## Tb3FeGaS7 [P63]
r²SCAN and HSE06 results
maximum TSM electromechanical coupling k²: 4.3 %
largest effective transverse piezoelectric coefficient of a clamped film: 0.52 C m⁻²
maximum piezoelectric energy-harvesting figure of merit (FOM): 1.9 GPa

## Li2(BH4)(NH2) [R-3]
DFT (r2SCAN) results
αe: 3.15
electron polaron binding energy Ep: 195 meV
electron polaron mass: 1.6 m_0
average LO phonon energy: 59 meV

## BaAs2O6 [C2/c], electron carriers
r²SCAN with spin–orbit coupling results
maximum power factor per unit relaxation time (PF/τ) at 300 K: 2.9 ×10¹⁰ W/(m K² s)
maximum power factor per unit relaxation time (PF/τ) at 600 K: 7.8 ×10¹⁰ W/(m K² s)
maximum power factor per unit relaxation time (PF/τ) at 900 K: 13 ×10¹⁰ W/(m K² s)

## SrCaZn2F8 [I-4]
DFT (r2SCAN) results
remark: signs depend on the cell's orientation
d31 coefficient for second-harmonic generation: -0.02 pm/V
d14 coefficient for second-harmonic generation: 0.01 pm/V